DFT results

crystal	system	functional	remark	C_Q (e²qQ/h) of ¹¹⁵In [MHz]
InGaZnO₄ (amorphous, quench rate = 3 K/ps)	In atom (bonded to 6 O; 3.40 Å from the defect) at an O vacancy holding one H (charge +1; as H on metal; the missing O was bonded to 2 Ga and 1 Zn; nearest metals Ga at 1.8 Å, Ga at 2.0 Å, Zn at 2.7 Å, Zn at 2.9 Å and Zn at 3.2 Å)	HSE06 on r2SCAN geometries	such values missed their lab check, which had only other elements; a learned potential made the glass	-143